Q: What does r²SCAN, of the electrons alone, at long wavelengths give for indium telluride chloride (InTeCl) (C2/m)?
A: The linear birefringence is 0.415 and the optical refractive index is 2.360.